DFT results

Crystal & System & Method & Zero-point energy [eV] \\
\hline
gaseous Ga(MeCp)Me2 & name: dimethyl(methylcyclopentadienyl)gallium & ωB97X-D3(BJ) & 4.995 \\